Formula & Space group & Case & Method & Electronic contribution to the dielectric constant as entered in AMSET \\
\hline
BiSbTe3 & P21/m & temperature: 600, bands: hse06, carriers: holes, doping: 19 & perturbation theory (r2SCAN) & 28.7 \\
CdSb2I2 & R-3m & temperature: 900, bands: hse06, carriers: electrons, doping: 19 & perturbation theory (r2SCAN) & 7.4 \\
ZnHgTe2 & I-42d & temperature: 600, bands: hse06, carriers: holes, doping: 19 & perturbation theory (r2SCAN) & 10.5 \\
AgAu2Ge2Si3P6 & I-42m & temperature: 900, bands: hse06, carriers: holes, doping: 19 & perturbation theory (r2SCAN) & 19.1 \\
Ba2SiSb4 & I-42d & temperature: 300, bands: hse06, carriers: electrons, doping: 19 & perturbation theory (r2SCAN) & 13.7 \\
ThBa2Te4 & Pbam & temperature: 900, bands: hse06, carriers: electrons, doping: 19 & perturbation theory (r2SCAN) & 6.3 \\
In6Rb2As4Se & Fmm2 & temperature: 600, bands: hse06, carriers: holes, doping: 19 & perturbation theory (r2SCAN) & 11.9 \\
GeAsP & Pbam & temperature: 900, bands: hse06, carriers: holes, doping: 19 & perturbation theory (r2SCAN) & 11.5 \\
BiMgK & P4/nmm & temperature: 900, bands: hse06, carriers: holes, doping: 19 & perturbation theory (r2SCAN) & 8.0 \\
LaP & P63/mmc & - & perturbation theory (r2SCAN) & 16.0 \\
ScCuPbS3 & Cmcm & temperature: 900, bands: hse06, carriers: electrons, doping: 19 & perturbation theory (r2SCAN) & 10.1 \\
BiYO4 & P2/c & - & perturbation theory (r2SCAN) & 5.5 \\
SnZnAsP & I212121 & - & perturbation theory (r2SCAN) & 11.9 \\
SnLuLi & F-43m & temperature: 300, bands: hse06, carriers: holes, doping: 19 & perturbation theory (r2SCAN) & 11.9 \\
Pd3SnO8 & P21/c & temperature: 900, bands: hse06, carriers: electrons, doping: 19 & perturbation theory (r2SCAN) & 13.9 \\
Zn2BiSb3 & P41 & temperature: 600, bands: hse06, carriers: electrons, doping: 19 & perturbation theory (r2SCAN) & 14.2 \\